Calculated properties

| Compound | System | Method | Remark | Classical capture barrier from the configuration-coordinate curves (electron capture at charge +2) [eV] |
|---|---|---|---|---|
| wurtzite GaN | complex of a H interstitial and a N self-interstitial (Hᵢ–Nᵢ), total magnetic moment 0 μB for q = +2 and 1 μB for q = +1 | DFT-HSE06 | the pair isn't bound at some charges; from an extrapolated curve; such barriers missed their lab check, and real ones can be far lower | 0.88 |